MgIr2Zn (space group C2/m)
functional: r2SCAN meta-GGA
Ir–Zn nearest-neighbor distance: 2.62 Å
Mg–Ir nearest-neighbor distance: 2.68 Å

Fe₂RhO (space group P3m1)
functional: r2SCAN meta-GGA
Fe–O nearest-neighbor distance: 1.86 Å
Fe–Rh nearest-neighbor distance: 2.59 Å

La₂IrPt₃As₄ (space group P4̄m2)
functional: r2SCAN meta-GGA
Pt–As nearest-neighbor distance: 2.49 Å
Ir–As nearest-neighbor distance: 2.57 Å
La–Ir nearest-neighbor distance: 3.31 Å

Y₇NBr₁₂ (space group R3̄)
functional: r2SCAN+rVV10
Y–N nearest-neighbor distance: 2.42 Å
Y–Br nearest-neighbor distance: 2.83 Å

CeBePuN₃ (space group P2₁/m)
functional: r2SCAN meta-GGA
Be–N nearest-neighbor distance: 1.69 Å
Pu–N nearest-neighbor distance: 2.28 Å
Ce–N nearest-neighbor distance: 2.46 Å

K₂Li₂NpO₄ (space group C2/m)
functional: r2SCAN meta-GGA
Li–O nearest-neighbor distance: 1.93 Å
Np–O nearest-neighbor distance: 2.22 Å
K–O nearest-neighbor distance: 2.82 Å

K₂ScCrO₄ (space group P2/m)
functional: r2SCAN+U
Cr–O nearest-neighbor distance: 2.06 Å
Sc–O nearest-neighbor distance: 2.12 Å
K–O nearest-neighbor distance: 2.64 Å

K₃NdAs₂S₈ (space group C2/c)
functional: r2SCAN+rVV10
As–S nearest-neighbor distance: 2.13 Å
Nd–S nearest-neighbor distance: 2.86 Å
K–S nearest-neighbor distance: 3.12 Å

Ba₂Pd₄SnSb₃ (space group P4̄m2)
functional: r2SCAN meta-GGA
Pd–Sb nearest-neighbor distance: 2.72 Å
Pd–Sn nearest-neighbor distance: 2.74 Å
Ba–Pd nearest-neighbor distance: 3.56 Å

LaRhIrAs₂ (space group P4/nmm)
functional: r2SCAN meta-GGA
Ir–As nearest-neighbor distance: 2.46 Å
Rh–As nearest-neighbor distance: 2.55 Å
La–As nearest-neighbor distance: 3.24 Å

Na₂NpVO₆ (space group C2/m)
functional: r2SCAN+U
V–O nearest-neighbor distance: 1.82 Å
Np–O nearest-neighbor distance: 2.00 Å
Na–O nearest-neighbor distance: 2.36 Å

Cs₂CeBr₂Cl₄ (space group I4/mmm)
functional: r2SCAN+rVV10
Ce–Cl nearest-neighbor distance: 2.62 Å
Ce–Br nearest-neighbor distance: 2.77 Å
Cs–Cl nearest-neighbor distance: 3.77 Å